| crystal | space group | case | theory | calculated electronic band gap [eV] |
|---|---|---|---|---|
| CdSnBi2 | I-42d | (110) surface, 9.5 Å film | r²SCAN | 0.17 |
| TiW2Mn | - | (110) film, about 9 Å thick, with Hf for the outermost Ti | r²SCAN | 0.00 |
| orthorhombic ScAgSnS3 | No. 63 | (010) slab, 20.5 Å film | HSE06 | 1.41 |
| Ti2SiAsTe2 | P-4m2 | sheet, 1 layer | HSE06+D3(BJ) | 0.00 |